First-principles data

MnFe2Ni9 [P-3m1], +3% biaxial strain in the (0001) plane, other dimensions held | SevenNet-l3i5 (machine-learned potential) | E_strain: 26.43 meV atom⁻¹ | mean in-plane normal stress in the tension-positive convention: 11.97 GPa
orthorhombic ordered Mg0.5Cd0.5S0.75Se0.25 [Cmmm], under biaxial strain of -1% in the (010) plane | PBEsol+D3(BJ) | E_strain: 2.324 meV atom⁻¹ | mean in-plane normal stress in the tension-positive convention: -2.038 GPa
orthorhombic PdAu2In3 [Cmmm], under biaxial strain of -3% in the (100) plane | DFT (PBEsol) (remark: doubtful) | E_strain: 15.00 meV atom⁻¹
monoclinic ordered Ba0.5Ca0.5HfO3 [Pm], +2.25% strain applied along the [010] axis | DFT (PBEsol) | E_strain: 4.733 meV atom⁻¹ | uniaxial tensile stress (negative in compression): 4.826 GPa